Simulation summary

c-Si, defect pair of an interstitial vanadium atom and a substitutional Au dopant, charge +2, spin 1, about C2v symmetry, nucleus: Si with 4 Si at 2.35 to 2.42 Å and 1 V at 2.77 Å, 2.77 Å from the atom with the most spin, mean of 4 alike / DD-PBE0 on HSE06 geometries (remark: the isotropic part lacks core polarization) / isotropic ²⁹Si hyperfine parameter A_iso: -1.11 MHz / ²⁹Si dipolar hyperfine coupling T (A∥ = a_iso + 2T): -4.18 MHz
4H-SiC (space group P63mc), Mg on Si's site next to P on C's site, 4H polytype, charge +2, spin 3/2, on the quasi-cubic site of C and the quasi-cubic site of Si, about C3v symmetry, nucleus: Si with 4 C at 1.85 to 1.93 Å, 1.89 Å from the atom with the most spin, mean of 3 alike / DD-PBE0 on HSE06 geometries (remark: the isotropic part lacks core polarization) / isotropic ²⁹Si hyperfine parameter A_iso: 7.75 MHz / ²⁹Si dipolar hyperfine coupling T (A∥ = a_iso + 2T): -0.79 MHz